Computed values

Formula & Space group & Case & Method & Remark & E$_f$ [eV] \\
\hline
RuIrO$_4$ (ruthenium iridium oxide) & I4$_1$md & neutral interstitial H atom (H$_{\mathrm{i}}$), 24-atom host supercell, chemical potentials taken from the elemental phases & OFR2 & doubtful: it includes the strain energy of another functional's geometry & 0.12 \\
KBiSSe & R3m & neutral missing Se atom (VSe), 28-atom host supercell, chemical potentials taken from the elemental phases & BLYP & doubtful: it includes the strain energy of another functional's geometry & 2.20 \\
Zr$_4$IrGa intermetallic & P4/mcc & neutral Ir on the Ga site (IrGa), 24-atom host supercell, chemical potentials taken from the elemental phases & HSE06 & doubtful: it includes the strain energy of another functional's geometry & -0.52 \\
HfFe$_5$ intermetallic & F$\bar{4}$3m & neutral missing Hf atom (VHf), Fe-rich environment, 24 atoms per supercell & PBEsol & - & 4.11 \\
ordered In$_{0.6}$Ga$_{0.4}$N & R3m & neutral Ga on the In site (GaIn) (site 2 of 3), 30-atom host supercell, chemical potentials taken from the elemental phases & vdW-DF3-opt1 & doubtful: it includes the strain energy of another functional's geometry & -1.19 \\
HfPt$_3$S$_2$Se$_6$ & Cm & neutral Se on the S site (SeS) (next to 1 Hf and 2 Pt), 24-atom host supercell, chemical potentials taken from the elemental phases & LDA & doubtful: it includes the strain energy of another functional's geometry & 0.40 \\
CsPd2F5 & C2/c & neutral F vacancy (site 1 of 2), 32-atom cell, from the pure elements & PBEsol & - & 2.33 \\
ordered Si$_{0.5}$Ge$_{0.25}$Sn$_{0.25}$ & I2$_1$2$_1$2$_1$ & neutral Si on the Sn site (SiSn), 32-atom host supercell, chemical potentials taken from the elemental phases & r2SCAN & - & -0.18 \\
ScBi$_3$Sb$_2$Te$_9$ & P3m1 & neutral interstitial Cu atom (Cu$_{\mathrm{i}}$), 45-atom host supercell, chemical potentials taken from the elemental phases & LDA & doubtful: it includes the strain energy of another functional's geometry & 0.44 \\
Ba2SrCr2O8 & R3m & neutral Cr vacancy (site 1 of 2), 26-atom cell, from the pure elements & r2SCAN & - & 11.62 \\
InBi intermetallic & I4/m & neutral missing Bi atom (VBi), In-rich environment, 24 atoms per supercell & HSE06 & doubtful: it includes the strain energy of another functional's geometry & 0.62 \\
Lu$_5$Sn$_3$O (lutetium tin oxide) & Fmmm & neutral missing Lu atom (VLu) (site 1 of 3), 36-atom host supercell, chemical potentials taken from the elemental phases & PBEsol & - & 1.97 \\
Ta$_2$CoAl$_3$ intermetallic & R$\bar{3}$m & neutral Al on the Ta site (AlTa), 24-atom host supercell, chemical potentials taken from the elemental phases & N12 & - & 1.32 \\
Hf$_{10}$PtSb$_5$ (hafnium platinum antimonide) & C2 & neutral Sb on the Hf site (SbHf) (15-fold site), 32-atom host supercell, chemical potentials taken from the elemental phases & r2SCAN & - & 1.79 \\
Au$_4$In$_3$Sn$_2$Sb (gold indium tin antimonide) & P3m1 & neutral missing Sn atom (VSn) (4-fold site), 30-atom host supercell, chemical potentials taken from the elemental phases & optB88-vdW & doubtful: it includes the strain energy of another functional's geometry & 0.68 \\
Mg3YCu8 & Cm & neutral Cu vacancy (site 4 of 4), 36-atom cell, from the pure elements & r2SCAN+SOC & doubtful: it includes the strain energy of another functional's geometry & 1.34 \\
Ti$_5$Mo$_3$ intermetallic & Pmm2 & neutral Mo on the Ti site (MoTi) (site 4 of 4), Mo-rich environment, 32 atoms per supercell & r2SCAN & - & -0.16 \\
ordered GaP$_{0.75}$Sb$_{0.25}$ & I$\bar{4}$2m & neutral missing Sb atom (VSb), 32-atom host supercell, chemical potentials taken from the elemental phases & AM05 & doubtful: it includes the strain energy of another functional's geometry & 2.90 \\
La$_8$Si$_5$As & I$\bar{4}$ & neutral interstitial Xe atom (Xe$_{\mathrm{i}}$), 28-atom host supercell, chemical potentials taken from the elemental phases & r2SCAN+SOC & doubtful: it includes the strain energy of another functional's geometry & 4.06 \\
Ti3SiCN & P-3m1 & neutral B interstitial, 48-atom cell, from the pure elements & SCAN+rVV10 & doubtful: it includes the strain energy of another functional's geometry & 0.89 \\
Ga4Al2PAs5 & R3 & neutral Ga-on-P antisite, 48-atom cell, from the pure elements & TM & doubtful: it includes the strain energy of another functional's geometry & 2.43 \\
In$_6$GaTe$_4$Se$_3$ & Cm & neutral Se on the Te site (SeTe) (site 2 of 4), 42-atom host supercell, chemical potentials taken from the elemental phases & LAK & doubtful: it includes the strain energy of another functional's geometry & -0.59 \\
MoNbAs$_3$ (molybdenum niobium arsenide) & C2/m & neutral missing As atom (VAs) (next to 3 Mo and 1 Nb), 30-atom host supercell, chemical potentials taken from the elemental phases & HSE06 & doubtful: it includes the strain energy of another functional's geometry & 3.13 \\
La4Ga3Sn & Pmm2 & neutral La vacancy (next to 5 Ga and 2 Sn), 32-atom cell, from the pure elements & PBEsol & - & 3.05 \\